* amorphous InGaZnO4 (cooled at 270 K/ps), Zn atom (bonded to 4 O; 3.18 Å from the defect) at interstitial H (charge +1; as a hydroxyl; nearest metals Zn at 2.3 Å, Zn at 2.6 Å, In at 2.7 Å, Ga at 2.7 Å and Zn at 2.7 Å): r2SCAN (remark: not checked against measurements; a learned potential made the glass; without the cell's charged background, about 0.2 eV higher per unit of positive charge; with the core hole its sign may differ) initial-state Zn 1s binding-energy shift (relative to its element's mean in the defect-free film) -0.19 eV, initial-state Zn 1s binding-energy shift (relative to the same atom without the defect) -0.01 eV
* w-AlN, pair made of Sc replacing Al and a N interstitial (Sc_Al–N_i), charge 0, spin 1/2, about Cs symmetry, nucleus: N with 4 Al at 1.87 to 1.90 Å, 2.74 Å from the atom with the most spin, mean of 2 alike: HSE06 principal ¹⁴N hyperfine value (smallest in size) 6.84 MHz, principal ¹⁴N hyperfine value (middle in size) 6.90 MHz, principal ¹⁴N hyperfine value (largest in size) 12.8 MHz, core-polarization part of the isotropic ¹⁴N hyperfine coupling -1.72 MHz